Calculated properties

Q: What does DFT (PBEsol) give for SnSi3O8 (P2/m) (+0.75% uniaxial strain along [001])?
A: The electron effective mass m* is 0.41 m0.